{"formula": "OsRbCsF6", "sg": "P312", "xc": "r²SCAN", "Os-site Vzz [×10²¹ V/m²]": 46.0, "EFG asymmetry parameter η at the Os site": 0.12, "absolute value of eQV_zz/h at the osmium nucleus [MHz]": 957, "frequency of the uppermost Os NQR line [MHz]": 480}
{"formula": "PtCa2SrBa", "sg": "P4/mmm", "xc": "r²SCAN", "Pt-site Vzz [×10²¹ V/m²]": 8.61, "EFG asymmetry parameter η at the Pt site": 0.00}
{"formula": "AuYBaSe3", "sg": "P21/m", "xc": "r²SCAN+rVV10", "Au-site Vzz [×10²¹ V/m²]": 11.3, "EFG asymmetry parameter η at the Au site": 0.12, "absolute value of eQV_zz/h at the gold nucleus [MHz]": 150, "frequency of the uppermost Au NQR line [MHz]": 75.2}
{"formula": "Ir2Y7Te2", "sg": "Imm2", "xc": "r²SCAN", "Ir-site Vzz [×10²¹ V/m²]": 27.6, "EFG asymmetry parameter η at the Ir site": 0.45, "absolute value of eQV_zz/h at the iridium nucleus [MHz]": 544, "frequency of the uppermost Ir NQR line [MHz]": 281}
{"formula": "ZnPtPdY", "sg": "R3m", "xc": "r²SCAN", "Pt-site Vzz [×10²¹ V/m²]": 17.9, "EFG asymmetry parameter η at the Pt site": 0.00}
{"formula": "Nb2AuSe6", "sg": "C2/m", "xc": "r²SCAN+rVV10", "Au-site Vzz [×10²¹ V/m²]": 14.5, "EFG asymmetry parameter η at the Au site": 0.22, "absolute value of eQV_zz/h at the gold nucleus [MHz]": 191, "frequency of the uppermost Au NQR line [MHz]": 96.4}
{"formula": "AlIrSrSi2", "sg": "I-4m2", "xc": "r²SCAN", "Ir-site Vzz [×10²¹ V/m²]": -4.98, "EFG asymmetry parameter η at the Ir site": 0.00}
{"formula": "GaPt2MgLa", "sg": "I-4m2", "xc": "r²SCAN", "Pt-site Vzz [×10²¹ V/m²]": -22.9, "EFG asymmetry parameter η at the Pt site": 0.85}
{"formula": "Pt4Mg2SrGe4", "sg": "I-42m", "xc": "r²SCAN", "Pt-site Vzz [×10²¹ V/m²]": -9.15, "EFG asymmetry parameter η at the Pt site": 0.31}
{"formula": "IrNi2Hf", "sg": "P4/mmm", "xc": "r²SCAN", "Hf-site Vzz [×10²¹ V/m²]": 8.72, "absolute value of eQV_zz/h at the hafnium nucleus [MHz]": 711, "frequency of the uppermost Hf NQR line [MHz]": 152}
{"formula": "Bi4HgS7", "sg": "Cm", "xc": "r²SCAN+rVV10", "Hg-site Vzz [×10²¹ V/m²]": -52.3, "EFG asymmetry parameter η at the Hg site": 0.08, "absolute value of eQV_zz/h at the mercury nucleus [MHz]": 489, "frequency of the uppermost Hg NQR line [MHz]": 245}
{"formula": "Ag2Au2Sb", "sg": "P4/mbm", "xc": "r²SCAN", "Au-site Vzz [×10²¹ V/m²]": 5.60, "EFG asymmetry parameter η at the Au site": 0.48, "absolute value of eQV_zz/h at the gold nucleus [MHz]": 74.0, "frequency of the uppermost Au NQR line [MHz]": 38.4}
{"formula": "IrLu3O7", "sg": "P21/m", "xc": "r²SCAN", "Ir-site Vzz [×10²¹ V/m²]": 18.5, "EFG asymmetry parameter η at the Ir site": 0.61, "absolute value of eQV_zz/h at the iridium nucleus [MHz]": 366, "frequency of the uppermost Ir NQR line [MHz]": 194}
{"formula": "AuCuTi2", "sg": "P4mm", "xc": "r²SCAN", "Au-site Vzz [×10²¹ V/m²]": -17.1, "EFG asymmetry parameter η at the Au site": 0.00}
{"formula": "Sn2IrNi", "sg": "Pmma", "xc": "r²SCAN", "Ir-site Vzz [×10²¹ V/m²]": -36.3, "EFG asymmetry parameter η at the Ir site": 0.10}
{"formula": "Pt3IrSc4", "sg": "Pmmm", "xc": "r²SCAN", "Ir-site Vzz [×10²¹ V/m²]": -6.33, "EFG asymmetry parameter η at the Ir site": 0.45, "absolute value of eQV_zz/h at the iridium nucleus [MHz]": 125, "frequency of the uppermost Ir NQR line [MHz]": 64.5}
{"formula": "Ti3CoIr2", "sg": "P4/mmm", "xc": "r²SCAN", "Ir-site Vzz [×10²¹ V/m²]": -1.30, "EFG asymmetry parameter η at the Ir site": 0.00}
{"formula": "CsAuTl", "sg": "P21/c", "xc": "r²SCAN", "Au-site Vzz [×10²¹ V/m²]": -17.2, "EFG asymmetry parameter η at the Au site": 0.86}
{"formula": "Al9PtCa", "sg": "P63/mmc", "xc": "r²SCAN", "Pt-site Vzz [×10²¹ V/m²]": -6.72, "EFG asymmetry parameter η at the Pt site": 0.00}
{"formula": "Bi3Au2Sr2", "sg": "C2/m", "xc": "r²SCAN+rVV10", "Au-site Vzz [×10²¹ V/m²]": 4.79, "EFG asymmetry parameter η at the Au site": 0.71, "absolute value of eQV_zz/h at the gold nucleus [MHz]": 63.3, "frequency of the uppermost Au NQR line [MHz]": 34.2}
{"formula": "GaMnIr2", "sg": "P4/mmm", "xc": "r²SCAN", "Ir-site Vzz [×10²¹ V/m²]": -6.25, "EFG asymmetry parameter η at the Ir site": 0.48, "absolute value of eQV_zz/h at the iridium nucleus [MHz]": 123, "frequency of the uppermost Ir NQR line [MHz]": 63.9}
{"formula": "Al2AuMn", "sg": "P4/mmm", "xc": "r²SCAN", "Au-site Vzz [×10²¹ V/m²]": 3.59, "EFG asymmetry parameter η at the Au site": 0.00}
{"formula": "CdHgAgCl5", "sg": "C2/c", "xc": "r²SCAN+rVV10", "Hg-site Vzz [×10²¹ V/m²]": -35.1, "EFG asymmetry parameter η at the Hg site": 0.40, "absolute value of eQV_zz/h at the mercury nucleus [MHz]": 328, "frequency of the uppermost Hg NQR line [MHz]": 168}
{"formula": "IrSr", "sg": "Cmcm", "xc": "r²SCAN", "Ir-site Vzz [×10²¹ V/m²]": -4.27, "EFG asymmetry parameter η at the Ir site": 0.94}